We ran r2SCAN+SOC on the (11-20) facet of BaAuZnIn (#160) (11.4 Å thin film) and found that its work function φ is 3.09 eV. When Pt2NiCuAl6 (#8) is calculated with DFT (r2SCAN), the calculated band gap is 0.00 eV. When Mn substituting for Co (next to 2 Co and 10 Cu) in Co2PtCu5 (Cmmm) (1 in 8) is calculated with DFT (r2SCAN), the density of states within about 0.4 eV of the Fermi energy is 0.499 states/eV per atom, the spin polarization near the Fermi level is -44.06 %, the total magnetization of the cell is 18.45 μB and the maximum local spin moment is 4.004 μB. When HfVF6 (Fm-3m) is calculated with hybrid DFT (HSE06), the calculated maximum gap around the Fermi energy is 3.903 eV, the calculated electronic gap between occupied and empty levels is 3.903 eV and the maximum local spin moment is 2.455 μB.